Computed values

| compound | case | method | remark | ¹⁷O quadrupole coupling constant (C_Q) [MHz] |
|---|---|---|---|---|
| InGaZnO4 (amorphous, quench rate = 3 K/ps) | O atom (bonded to 1 In, 1 Ga and 1 Zn; 2.41 Å from the defect) at an O vacancy holding two H (charge 0; as two H on metals; the missing O was bonded to 1 In, 1 Ga and 2 Zn; nearest metals Ga at 1.9 Å, Zn at 2.2 Å, In at 2.4 Å, Zn at 2.5 Å and Ga at 3.5 Å) | HSE06 on r²SCAN geometries | such values missed their lab check; a learned potential made the glass | 5.78 |